Calculated properties

We ran rev-vdW-DF2 on Cp-covered Mo(110) (1.12 nm² surface supercell) and found that its work function (0.9 per nm²) is 4.19 eV, its mean Bader charge per adsorbate (0.9 per nm²) is -0.94 e, its work function (1.8 per nm²) is 3.74 eV, its mean Bader charge per adsorbate (1.8 per nm²) is -1.03 e, its work function (2.7 per nm²) is 3.52 eV and its mean Bader charge per adsorbate (2.7 per nm²) is -1.16 e.
When an O atom (bonded to 2 In and 1 Ga; 2.65 Å from the defect) at interstitial H (charge -1; as H on metal; nearest metals In at 1.8 Å, Ga at 1.8 Å, In at 3.1 Å, Ga at 3.1 Å and In at 3.4 Å) in amorphous In-Ga-Zn-O (In:Ga:Zn = 3:1:1) is calculated with HSE06 on r2SCAN geometries (remark: such values missed their lab check; a learned potential made the glass; usually not the lowest form at this charge), the quadrupole coupling C_Q of ¹⁷O is 5.23 MHz.
When gaseous MoF(OH) (name: fluoro(hydroxo)molybdenum) is calculated with ωB97X-D3(BJ), the harmonic wavenumber (mode 1 of 6 in ascending order) is 127 cm-1, the harmonic wavenumber (mode 2 of 6 in ascending order) is 407 cm-1, the harmonic wavenumber (mode 3 of 6 in ascending order) is 635 cm-1, the harmonic wavenumber (mode 4 of 6 in ascending order) is 642 cm-1, the harmonic wavenumber (mode 5 of 6 in ascending order) is 690 cm-1 and the harmonic wavenumber (mode 6 of 6 in ascending order) is 3872 cm-1.
We ran transition-state theory on optB88-vdW//r2SCAN+rVV10 on Mo(CO)6 adsorbed on a full inhibitor layer of HCOOH (bound by HCOOH + OH* → CHO2* + H2O; 4.5 per nm²) on non-crystalline Al2O3 with 7.2 surface OH groups per square nanometer (1.11 nm² supercell, gas pressure 10 Pa) (remark: not checked against measurements; one patch of a glass that a learned potential made; the slab has a lower form; with estimated vibrations) and found that its log10 of the equilibrium fractional coverage by the intact molecule, ignoring reactions (250 °C) is -6.1.
We ran HSE06-D3(BJ)//r2SCAN+rVV10 on the ligand transfer F* + HI → I* + HF, which hands I to a top In atom (originally bonded to 3 O and 3 F) on fluorinated (111) facet of bixbyite In2O3 carrying 3.4 F per square nanometre (surface unit cell of 1.78 nm²) (remark: r2SCAN+rVV10 missed its lab check on barriers) and found that its activation barrier (from the adsorbed state) is 0.54 eV, its transition-state energy (relative to the separated reactants) is 0.18 eV, its reverse barrier (from the adsorbed products) is 2.18 eV and its overall barrier (largest rise from any state to a later one, desorption included) is 1.03 eV.
We ran PBE0-D3(BJ)//ωB97X-D3(BJ) on the gas-phase ligand exchange AlF3 + SiH2I2 → AlF2I + SiH2FI (remark: not checked against measurements) and found that its reaction enthalpy at 298 K is -15.1 kJ/mol.
When NF3 on fluorinated rutile TiO2(110) (5.2 terminal F and 5.2 bridging F per nm²) (adsorbed as the whole molecule, 0.87 per square nanometre) is calculated with r2SCAN+rVV10 (remark: the surface is metastable, as it has a lower form), the net Bader charge on the adsorbate is 0.00 e and the vacuum level shift on adsorption is -0.12 eV.
When SnO2 (space group P42/mnm) with 2.08% of the Sn atoms replaced by Sb (5.7×10²⁰ cm⁻³) (periodic charge-neutral doping, pristine r2SCAN lattice constants, SOC not included) is calculated with LAK on r2SCAN geometries (remark: the same calculation in HSE06 missed its lab check), the optical effective mass along c (undoped host with as many electrons in rigid bands) is 0.309 m_e and the optical effective mass perpendicular to c (undoped host with as many electrons in rigid bands) is 0.376 m_e.
When SiCl2F* → SiClF* + Cl* on the Si-terminated C54-TiSi2(111) surface is calculated with r2SCAN+rVV10//rev-vdW-DF2 (remark: not checked against measurements), the reaction energy (each species adsorbed separately) is 0.16 eV.
We ran r²SCAN on an O atom (bonded to 1 In and 2 Ga; 3.37 Å from the defect) at interstitial H (charge +1; as a hydroxyl; nearest metals Zn at 2.2 Å, Zn at 2.5 Å, In at 2.6 Å, In at 2.8 Å and In at 2.8 Å) in amorphous In-Ga-Zn oxide (In:Ga:Zn = 1:1:2) (remark: not checked against measurements; a learned potential made the glass; without the cell's charged background, about 0.2 eV higher per unit of positive charge; with the core hole its sign may differ) and found that its initial-state O 1s binding-energy shift (relative to its element's mean in the defect-free film) is 0.05 eV and its initial-state O 1s binding-energy shift (relative to the same atom without the defect) is 0.10 eV.
When HNMe2 adsorbed on Si(100)-(2×1), with one OH and one H on each dimer, and every OH on the same side of the row (adsorbed as the whole molecule, 0.85 per square nanometre) is calculated with rev-vdW-DF2//r2SCAN+rVV10 (remark: not checked against measurements), the adsorption energy (negative if bound) is -0.84 eV.
When TaCl5 on amorphous InGaZnO4 with 6.9 OH/nm² (coverage 0.86 per nm², reacted: split into TaCl4 (on In and O) and Cl (on Ga), 1 Ta-Cl bond opened) is calculated with rev-vdW-DF2//r2SCAN+rVV10 (remark: not checked against measurements; one small patch, and a learned potential made the glass; the surface is metastable, as it has a lower form; other products may be lower), the reactive adsorption energy from the gas (negative if exothermic) is -2.77 eV.
We ran LAK on r2SCAN geometries on an O atom (bonded to 1 In and 2 Zn; to 1 In and 3 Zn without the defect; 3.56 Å from the defect) at an O vacancy (charge +2; the missing O was bonded to 2 In and 1 Ga; nearest metals In at 2.2 Å, Ga at 2.9 Å, Zn at 3.2 Å, In at 3.4 Å and Ga at 3.8 Å) in amorphous In-Ga-Zn-O (In:Ga:Zn = 2:1:1) (remark: such values missed their lab check; a learned potential made the glass) and found that its quadrupole coupling C_Q of ¹⁷O is -3.52 MHz.
When the reaction Al(N(CH3)2)(iPr-amd)* → Al(iPr-amd)* + N(CH3)2* on Al/Co-terminated CoAl(110) (iPr-amd: N,N'-diisopropylacetamidinate) is calculated with harmonic transition-state theory on r2SCAN+rVV10//rev-vdW-DF2 (remark: the same calculation in rev-vdW-DF2 missed its lab check on barriers; the slab's lower magnetic state isn't used), the log10 of the forward rate constant in s⁻¹ (200 °C) is 6.7, the log10 of the forward rate constant in s⁻¹ (300 °C) is 7.7, the log10 of the forward rate constant in s⁻¹ (400 °C) is 8.5 and the log10 of the backward rate constant in s⁻¹ (300 °C, per site at unit coverages) is 5.9.
We ran LAK on r2SCAN geometries on an O atom (bonded to 1 In and 3 Ga; 2.46 Å from the defect) at an O vacancy (charge 0; the missing O was bonded to 1 In and 2 Ga; nearest metals Ga at 1.5 Å, Ga at 1.6 Å, In at 2.3 Å, In at 3.5 Å and Ga at 3.6 Å) in a-InGaO (In:Ga = 1:1) (remark: such values missed their lab check; a learned potential made the glass; includes a lasting rearrangement of the glass) and found that its quadrupole coupling C_Q of ¹⁷O is 2.77 MHz.
When the reaction Zr(acac)* + F* + Sn(acac)2(g) → Zr(acac)2* + SnF(acac)(g) at a top Zr atom (originally bonded to 6 F) on β-ZrF4(-111) (1.80 nm² cell) is calculated with ωB97M-V//r2SCAN+rVV10 (remark: not checked against measurements), the reaction energy of the ligand's uptake is -0.16 eV.